Crystal; Case; Functional; Remark; Result
perovskite SrHfO3 with 1 La for Sr and 1 K for Sr in 8 formula units; lowest arrangement found, stress-free, space group Pm, pseudocubic axes a ≤ b ≤ c; PBEsol on r2SCAN+rVV10 geometries; not checked against measurements; "average strontium Born charge along a 2.48 e; mean Born effective charge Z*_bb of Sr 2.48 e; average Born effective charge of Sr along the c axis 2.59 e; average lanthanum Born charge along a 3.99 e; mean Born effective charge Z*_bb of La 4.23 e; average Born effective charge of La along the c axis 3.86 e"
Ruddlesden-Popper Sr5Sn4O13; stress-free, space group Cmc21, the ideal Ruddlesden-Popper cell's axes a ≤ b; PBEsol on r2SCAN+rVV10 geometries; not checked against measurements; "average strontium Born charge along a 2.48 e; mean Born effective charge Z*_bb of Sr 2.48 e; average Born effective charge of Sr along the c axis 2.58 e; average tin Born charge along a 4.28 e; mean Born effective charge Z*_bb of Sn 4.28 e; average Born effective charge of Sn along the c axis 4.04 e"